Calculations on InAl4P3As2 (Imm2) with SevenNet-l3i5 (machine-learned potential) yield a minimum optical phonon frequency ω_min at the Γ point (imaginary modes negative) of 67.25 cm-1.
With ωB97X, we obtain for ordered RbAgSe0.5Te0.5 (P-6m2, hexagonal) (-1% biaxial strain in the (10-10) plane) a calculated electronic band gap of 4.75 eV.
With rev-vdW-DF2, we obtain for MgLaY (Cmcm) a DOS within ~0.2 eV of E_F of 1.133 states/eV per atom.
Calculations on Co2P2Ta (P-3m1, trigonal) with DFT (PBEsol) yield a c33 of 355.0 GPa, a c44 of 121.2 GPa, an intraband plasma frequency ω_p (isotropic average) of 4.257 eV, a Drude ħω_p (ab-plane component) of 3.986 eV, a c-axis Drude plasma frequency of 4.754 eV and a ρ × λ (directional average) of 12.22 10⁻¹⁶ Ω m².
With MS0, we obtain for LaO2 (C2/m) (remark: doubtful: it includes the strain energy of another functional's geometry) a formation energy of -3.18 eV atom⁻¹.
Calculations on RbScTe2 (P-3m1, trigonal) with DFT (PBEsol) yield a formation energy of -1.22 eV atom⁻¹.
With DFT (r2SCAN), we obtain for ordered Cd0.5Zn0.5SiSb0.5P1.5 (P1, triclinic) (at 6 GPa) a calculated electronic band gap of 1.13 eV.
Calculations on MgPt2In (I4/mmm) with DFT (PBEsol) yield a Debye temperature from elastic constants of 284.4 K.
With vdW-DF-cx, we obtain for MgFe2SiP (I4mm) (remark: doubtful: it includes the strain energy of another functional's geometry) a formation energy of -0.51 eV atom⁻¹.
Calculations on ordered In0.25Ga0.75As0.75Sb0.25 (Pm, monoclinic) with hybrid DFT (HSE06) yield a polycrystalline transverse sound velocity of 2.624 km s⁻¹ and a Debye temperature from elastic constants of 293.4 K.
Calculations on Pb5SnTe6 (C2/m) (+0.75% biaxial strain in the (100) plane) with HISS yield a calculated minimum direct energy gap of 0.977 eV, an energy difference ΔE with respect to the unstrained lattice of 0.763 meV/atom and an average in-plane stress (σ_xx + σ_yy)/2 (tensile > 0) of 0.492 GPa.
With DFT (PBEsol), we obtain for MgPb2S2Se (I4/mmm, tetragonal) a formation energy of -0.77 eV atom⁻¹.